DFT results

Within DFT-r2SCAN, HfPt9Al2 in P4/mmm (remark: metallic, and in good metals electrons carry most of the heat) is found to have a bulk-to-shear modulus ratio of 2.53, a compressional wave velocity of 4.56 km/s, a transverse speed of sound of 2.32 km/s, a mean sound velocity v_m of 2.60 km/s, a Θ_D of 313 K and a glass limit of κ_lat of 0.84 W/(m K).
Within DFT-r2SCAN, Ta3V3B4 in Amm2 (remark: metallic, and in good metals electrons carry most of the heat) is found to have a bulk-to-shear modulus ratio of 1.33, a compressional wave velocity of 7.07 km/s, a transverse speed of sound of 4.33 km/s, a mean sound velocity v_m of 4.78 km/s, a Θ_D of 636 K and a glass limit of κ_lat of 1.7 W/(m K).